SCAN run on ReW₃ (Immm, orthorhombic) (remark: doubtful: it includes the strain energy of another functional's geometry) finished: ΔH_f = 0.02 eV atom⁻¹
PBE+D3(BJ) run on ZrWS₃Te (P6̄m2, hexagonal) finished: ΔH_f = -0.91 eV atom⁻¹
r²SCAN+rVV10 run on Mo₂WNbS₈ (Pmm2, orthorhombic) (remark: doubtful: it includes the strain energy of another functional's geometry) finished: ΔH_f = -1.07 eV atom⁻¹
DFT-PBEsol run on WVO₅ (Pmn2₁, orthorhombic) finished: ΔH_f = -2.26 eV atom⁻¹